Rh2PdSb (I4/mmm, #139) was studied in r2SCAN meta-GGA, where its interband ε2 (3 eV) equals 11 and its interband ε2 (5 eV) equals 8.5.